DFT results

Q: What does r2SCAN+rVV10 give for ZrN(100) on top of ScPt(110)?
A: The work of separation is 2.41 J/m², the shortest distance across is 2.46 Å and the contact potential is -1.52 eV.

Task: estimate the r2SCAN+rVV10 with HSE06 band edges result for a vertical WSi₂N₄/CdPSe₃ heterostructure of monolayers.
Answer: electron barrier from the lower sheet into the upper 0.879 eV

Q: What does r2SCAN+rVV10 give for Sc₂S₃(001) on top of GeS(001)?
A: The work of separation is 0.409 J/m², the shortest distance across is 2.87 Å and the interface dipole is 0.0564 eV.

Q: What does r2SCAN+rVV10 give for TbN(100) on top of Te(101̄0)?
A: The work of separation is 0.707 J/m², the shortest distance across is 2.15 Å and the interface dipole is -1.10 eV.

Q: What does r2SCAN+rVV10 give for Mo(110)/MgTiO₃(101̄4) (remark: this method failed a lab check: a work of adhesion's change between two substrates)?
A: The work of separation is 1.62 J/m², the work of adhesion (at most twice the metal's surface energy) is 1.62 J/m² and the contact angle is 121 degrees.

Q: What does r2SCAN+rVV10 with HSE06 band edges give for NdOBr(001) covered by Ag(100) (remark: this method failed a lab check: a barrier's change between two metals on one substrate; 4f levels left out)?
A: The electron barrier is 1.44 eV and the hole barrier is 4.05 eV.

Q: What does r2SCAN+rVV10 with HSE06 band edges give for CuCrO₂(11̄02) covered by hexagonal Co(0001) (remark: this method failed a lab check: a barrier's change between two metals on one substrate)?
A: The electron barrier is 1.77 eV and the hole barrier is 1.49 eV.

Task: estimate the r2SCAN+rVV10 with HSE06 band edges result for LiI(100)/ZnIn₂Te₄(001), lattice match 2.
Answer: valence offset (film less substrate) -1.47 eV and conduction offset (film less substrate) 2.05 eV

Q: What does r2SCAN give for the Ga₃Cu–a-Al₂O₃ interface (remark: a learned potential made the glass; this method failed a lab check: effective work function on HfO₂)?
A: The effective work function is 3.86 eV.

Task: estimate the r2SCAN+rVV10 result for Fm-3m NbC(100) on Pm-3m KTaO3(110).
Answer: shortest distance across 2.10 Å and interface dipole -0.173 eV

Q: What does r2SCAN+rVV10 give for SrTe(100) on top of CdTe(110), lattice match 2?
A: The work of separation is 0.259 J/m², the shortest distance across is 3.06 Å and the interface dipole is -0.777 eV.

Q: What does r2SCAN+rVV10 give for δ-NbN(100) on top of Cs₂S(001)?
A: The shortest distance across is 2.68 Å and the interface dipole is 1.81 eV.